DFT results

We ran r2SCAN meta-GGA on tetragonal Gd1 In6 La1 [P4/mmm] and found that its mean Bader effective charge Q<sub>B</sub> of La is 1.21 e, its mean Bader effective charge Q<sub>B</sub> of Gd is 1.29 e and its mean Bader effective charge Q<sub>B</sub> of In is -0.42 e. When Ba2CaAs2 [P21/c] is calculated with HSE06 hybrid DFT, the computed minimum direct band gap is 2.11 eV and the computed E<sub>g</sub> (with SOC) is 2.09 eV. When orthorhombic B2 Mo1 O6 [Ibam] is calculated with r2SCAN meta-GGA, the main component V<sub>zz</sub> of the EFG tensor at Mo is 6.66 ×10²¹ V/m², the Mo-site field-gradient asymmetry parameter is 0.05, the magnitude of the Mo quadrupole coupling constant is 3.54 MHz, the highest nuclear quadrupole resonance frequency of molybdenum is 1.06 MHz, the main component V<sub>zz</sub> of the EFG tensor at B is -1.36 ×10²¹ V/m² and the B-site field-gradient asymmetry parameter is 0.51. We ran r2SCAN+rVV10 on monoclinic Ba1 Cu1 Sc1 Te3 [P2<sub>1</sub>/m] and found that its incompressibility is 42 GPa. We ran r2SCAN meta-GGA on cubic Ba21 Ge2 O5 [Fd-3m] and found that its formation enthalpy is -1.10 eV per atom. When Li2Cr3PaN6 [C2/m] is calculated with r2SCAN meta-GGA, the formation enthalpy is -1.00 eV per atom. We ran r2SCAN+U on monoclinic Cl2 Cs2 I4 Np1 [C2/m] and found that its magnetic moment per atom is 0.00 Bohr magnetons per atom. When orthorhombic Au4 Pd3 Sc1 [Immm] is calculated with r2SCAN meta-GGA, the ε′(633 nm) is 3.6 and the optical dielectric constant (imaginary part, 633 nm) is 22. When tetragonal Ce1 N6 Sr2 Ta2 [I4/mmm] is calculated with r2SCAN meta-GGA, the energy separation between the two highest valence bands is 0.34 eV. We ran r2SCAN meta-GGA on orthorhombic Ge4 Mn4 Zr3 [Immm] and found that its logarithmic volume derivative of the magnetic moment is 1.12 and its K is 110 GPa. When orthorhombic Cr2 Si1 V1 [Ama2] is calculated with r2SCAN meta-GGA (remark: metallic, and in good metals electrons carry most of the heat), the B/G is 1.27, the longitudinal speed of sound is 7.92 km s⁻¹, the transverse wave speed c<sub>T</sub> is 4.91 km s⁻¹, the mean sound speed is 5.41 km s⁻¹, the Debye temperature θ<sub>D</sub> is 709 K and the minimum lattice thermal conductivity is 1.9 W/m·K. We ran r2SCAN meta-GGA on tetragonal Al1 Si2 Y2 [P4/mbm] and found that its smallest silicon–silicon separation d<sub>min</sub> is 2.39 angstrom, its shortest Al–Si distance is 2.72 angstrom and its shortest Y–Si distance is 2.89 angstrom.